bare AlN(10-10), surface Al atom (bonded to 3 N, and to Cl of the adsorbate; level with the adsorbate-free surface's top heavy atom; Al-N 1.84 to 1.92 Å, Al-adsorbate Cl 2.28 Å; one of 2 alike) beside intact adsorbed ZrCl4, coverage 1.08 per nm² by PBEsol ΔSCF on r2SCAN+rVV10 geometries (remark: its lab check passed, but had no case like this; its calibration, in a metal, may not carry over) => binding energy E$_{b}$ of the aluminum 2p3/2 level with respect to the vacuum level of the surface without adsorbates (calibrated to one measured line) 78.63 eV
α-cristobalite SiO2(101) with 4.9 single silanols per nm², Al atom (in C3H9AlNO; bonded to O and N, and to 2 O of the surface) of the adsorbed product of the step O-AlMe(OiPr)* + NH3 → O-Al(NH2)(OiPr)* + CH4 (earlier: AlMe2(OiPr) monomer binds at O-H and loses Me as CH4), coverage 0.61 per nm² by r2SCAN ΔSCF on r2SCAN+rVV10 geometries (remark: its lab check passed, but had no case like this; its calibration, in a metal, may not carry over; the product may have lower forms) => binding energy E$_{b}$ of the aluminum 2p3/2 level with respect to the vacuum level of the surface without adsorbates (calibrated to one measured line) 79.95 eV
bare NiAl(110), surface Al atom (bonded to 6 Ni and 4 Al, and to Cl of the adsorbate; level with the adsorbate-free surface's top heavy atom) beside adsorbed atomic Cl, coverage 1.08 per nm² by PBEsol ΔSCF on r2SCAN+rVV10 geometries (remark: its lab check passed, but had no case like this; its calibration, in a metal, may not carry over) => binding energy of the Al 2p3/2 photoemission line (zero at the Fermi level, calibrated using one measured line) 72.89 eV
uncovered, distorted (100) face of TaN in its cubic phase, Al atom (bonded to 3 Cl, and to N of the surface) of intact adsorbed AlCl3, areal coverage of 0.65 per square nanometer by r2SCAN ΔSCF on r2SCAN+rVV10 geometries (remark: its lab check passed, but had no case like this; the thin slab distorts; the surface is metastable, as it has a lower form; the slab is probably too thin, so it may be 0.4 eV off; its calibration, in a metal, may not carry over) => binding energy of the Al 2p3/2 photoemission line (zero at the Fermi level, calibrated using one measured line) 75.48 eV
clean α-Al$_{2}$O$_{3}$(0001) surface, surface Al atom (bonded to 5 O; 1.5 Å below the adsorbate-free surface's top heavy atom) beside reacted BCl3 (split into BCl2 (on Al and O) and Cl (on Al)), areal coverage of 0.73 per square nanometer by r2SCAN ΔSCF on r2SCAN+rVV10 geometries (remark: its lab check passed, but had no case like this; its calibration, in a metal, may not carry over; other products may be lower) => binding energy E$_{b}$ of the aluminum 2p3/2 level with respect to the vacuum level of the surface without adsorbates (calibrated to one measured line) 78.98 eV
H-terminated Si(100)-(2×1) (one H per dimer atom), Al atom (in C4H10AlO; bonded to O and C, and to Si of the surface) of the adsorbed product of the step Si-H* + AlMe2(OiPr) → Si-AlMe(OiPr)* + CH4, areal coverage of 0.85 per square nanometer by HSE06 ΔSCF on r2SCAN+rVV10 geometries (remark: its lab check passed, but had no case like this; its calibration, in a metal, may not carry over; the product may have lower forms) => binding energy E$_{b}$ of the aluminum 2p3/2 level with respect to the vacuum level of the surface without adsorbates (calibrated to one measured line) 78.17 eV
adsorbate-free Al(111), surface Al atom (bonded to 6 Al, and to C of the adsorbate; 0.6 Å above the adsorbate-free surface's top heavy atom) beside reacted ZnEt2 (split into C2H5Zn (on Al) and C2H5 (on Al)), areal coverage of 0.91 per square nanometer by RPBE ΔSCF on r2SCAN+rVV10 geometries (remark: its lab check passed, but had no case like this; other products may be lower) => binding energy of the Al 2p3/2 photoemission line (zero at the Fermi level, calibrated using one measured line) 72.56 eV, Al 2p3/2 binding energy shift relative to the substrate peak -0.08 eV
clean RuAl(110), surface Al atom (bonded to 6 Ru and 4 Al, and to W of the adsorbate; 0.1 Å below the adsorbate-free surface's top heavy atom) beside reacted W(CO)6 (split into C4O4W (on Al and Ru) and 2 × CO (on Ru)), areal coverage of 1.00 per square nanometer by r2SCAN ΔSCF on r2SCAN+rVV10 geometries (remark: its lab check passed, but had no case like this; its calibration, in a metal, may not carry over; other products may be lower) => binding energy of the Al 2p3/2 photoemission line (zero at the Fermi level, calibrated using one measured line) 71.80 eV
β-Si$_{3}$N$_{4}$(0001) (6.0 NH$_{2}$/nm², 6.0 NH/nm²), Al atom (in C2H11AlHfN3; bonded to 2 N and 2 C) of the adsorbed product of the step Hf-N-H* + AlMe3 → Hf-N-AlMe2* + CH4 (earlier: HfCl4 binds at N-H and loses Cl as HCl, then NH3 replaces the grafted group's Cl with NH2, releasing HCl (three times)), areal coverage of 0.67 per square nanometer by r2SCAN ΔSCF on r2SCAN+rVV10 geometries (remark: its lab check passed, but had no case like this; its calibration, in a metal, may not carry over; the product may have lower forms) => binding energy E$_{b}$ of the aluminum 2p3/2 level with respect to the vacuum level of the surface without adsorbates (calibrated to one measured line) 75.84 eV
bare Cu(111), Al atom (bonded to F and 2 C, and to 2 Cu of the surface) of intact adsorbed AlMe2F, coverage 1.14 per nm² by RPBE ΔSCF on r2SCAN+rVV10 geometries (remark: its lab check passed, but had no case like this; its calibration, in a metal, may not carry over) => binding energy of the Al 2p3/2 photoemission line (zero at the Fermi level, calibrated using one measured line) 72.58 eV
Ir(111), with a quarter layer of O in fcc hollows (2×2), Al atom (in AlCl2; bonded to 2 Cl, and to O and Ir of the surface) of reacted AlMeCl2 (split into AlCl2 (on Ir and O) and CH3 (on O)), coverage 0.98 per nm² by PBEsol ΔSCF on r2SCAN+rVV10 geometries (remark: its lab check passed, but had no case like this; its calibration, in a metal, may not carry over; other products may be lower) => binding energy of the Al 2p3/2 photoemission line (zero at the Fermi level, calibrated using one measured line) 73.19 eV
adsorbate-free Mo(110), Al atom (in C4H10Al; bonded to 2 C, and to 4 Mo of the surface) of reacted AlEt3 (split into C4H10Al (on Mo) and C2H5 (on Mo)), areal coverage of 0.89 per square nanometer by PBEsol ΔSCF on r2SCAN+rVV10 geometries (remark: its lab check passed, but had no case like this; its calibration, in a metal, may not carry over; other products may be lower) => binding energy of the Al 2p3/2 photoemission line (zero at the Fermi level, calibrated using one measured line) 72.19 eV